Computed values

compound & space group & system & theory & result \\
\hline
MgTiAuZn & F-43m & - & DFT-HSE06 & stiffness matrix element C44 73.00 GPa; VRH Poisson's ratio 0.314; longitudinal wave speed c$_{L}$ in a polycrystal 4.500 km s⁻¹; transverse elastic wave velocity in the polycrystal 2.341 km s⁻¹; elastic Debye temperature θ$_{D}$ 305.8 K \\
ThCdNAs & R$\bar{3}$m & uniaxial [11$\bar{2}$0] strain of +1.5%, laterally clamped & DFT-r2SCAN & strain energy 2.318 meV/atom; applied uniaxial stress (σ > 0 for tension) 2.326 GPa \\